Simulation summary

Task: estimate the LDA result for lead metastannate (Amm2) ((010) biaxial strain, ε = +0.75%) (remark: without LO-TO splitting).
Answer: highest optical phonon frequency at Γ 628 1/cm